First-principles data

[PBEsol ΔSCF on HSE06 geometries] SiO2 on (11-20)-oriented SiC (4H polytype), Si atom (bonded to 3 O at 1.66 to 1.70 Å and 1 Si at 2.39 Å; 1.5 Å from the defect's centre; 1.9 Å into the amorphous SiO2 from the interface) at an O vacancy (charge 0; 3.1 Å into the amorphous SiO2 from the interface) in a stack (remark: atoms' shifts narrowly missed their lab check; one small model of the interface; the frozen core made Si's shifts 12% too large in test molecules): core-level Si 2p binding-energy shift (relative to the same atom without the defect) = -0.57 eV, initial-state part of the Si 2p shift (relative to the same atom without the defect) = -0.15 eV, final-state (screening) part of the Si 2p shift (relative to the same atom without the defect) = -0.42 eV
[r2SCAN ΔSCF on HSE06 geometries] HfO2-on-SiO2 dielectric stack on the (110) surface of silicon, Si atom (bonded to 3 O at 1.63 to 1.73 Å; 1.4 Å from the defect's centre; 0.9 Å into the amorphous SiO2 from the SiO2/HfO2 interface nearest the channel's upper face) at an O vacancy (charge 0; 1.0 Å into the amorphous SiO2 from the SiO2/HfO2 interface nearest the channel's upper face) in a stack (remark: atoms' shifts narrowly missed their lab check; one small model of the interface; the frozen core made Si's shifts 12% too large in test molecules; includes this model's interface dipole): core-level Si 2p binding-energy shift (relative to the mean line inside the Si without the defect) = 2.40 eV
[PBEsol ΔSCF on HSE06 geometries] (001)Si/SiO2 structure, Si atom (bonded to 1 H at 1.49 Å and 3 Si at 2.31 to 2.53 Å; 3.9 Å from the defect's centre; 0.9 Å into the Si from the interface) at a regular Si-Si bond with added H (charge -1; 0.3 Å into the amorphous SiO2 from the interface) in a stack (remark: atoms' shifts narrowly missed their lab check; one small model of the interface; the passivant doesn't stay bonded at the defect; the frozen core made Si's shifts 12% too large in test molecules): core-level Si 2p binding-energy shift (relative to the same atom without the defect) = -1.00 eV, initial-state part of the Si 2p shift (relative to the same atom without the defect) = -0.93 eV, final-state (screening) part of the Si 2p shift (relative to the same atom without the defect) = -0.07 eV
[r2SCAN ΔSCF] 4H-SiC [P63mc], S on C's site next to interstitial F, 4H polytype, charge +1, on the C site with 4 Si at 1.88 to 1.90 Å, atom: Si with 3 C at 1.87 to 1.88 Å, 1 F at 1.91 Å and 1 S at 2.25 Å, 1.9 Å from the defect (remark: such values missed their lab check; the frozen core may make Si's shifts 10 to 20% too large): core-level Si 2p binding-energy shift (relative to the same site in the perfect crystal) = 1.10 eV, core-level Si 2p binding-energy shift (relative to the mean over Si's sites in the perfect crystal) = 1.12 eV, initial-state part of the Si 2p shift (relative to the same site in the perfect crystal) = 1.13 eV, final-state (screening) part of the Si 2p shift (relative to the same site in the perfect crystal) = -0.03 eV
[PBEsol ΔSCF on HSE06 geometries] SiO2 on Si0.75Ge0.25(110) biaxially strained to the Si lattice constant, Si atom (bonded to 3 O at 1.62 to 1.63 Å and 1 Si at 2.55 Å; 1.3 Å from the defect's centre; 5.3 Å into the amorphous SiO2 from the other interface) at an O vacancy (charge 0; 5.5 Å into the amorphous SiO2 from the interface) in a stack (remark: atoms' shifts narrowly missed their lab check; one small model of the interface; a final state kept from drawing electrons into an empty level; the frozen core made Si's shifts 12% too large in test molecules; includes this model's interface dipole): core-level Si 2p binding-energy shift (relative to the mean line inside the Si0.75Ge0.25 without the defect) = 3.28 eV, initial-state part of the Si 2p shift (relative to the mean line inside the Si0.75Ge0.25 without the defect) = 1.44 eV, final-state (screening) part of the Si 2p shift (relative to the mean line inside the Si0.75Ge0.25 without the defect) = 1.84 eV
[HSE06 ΔSCF on r2SCAN geometries] GaP (gallium phosphide), silicon–zinc complex (Si_Ga–Zn_Ga), charge 0, atom: Si with 4 P at 2.26 to 2.29 Å, part of the defect (remark: such values missed their lab check; one k-point can split like atoms by about 0.3 eV; the frozen core may make Si's shifts 10 to 20% too large): core-level Si 2p binding-energy shift (relative to Si on Ga's site at charge +1) = -0.35 eV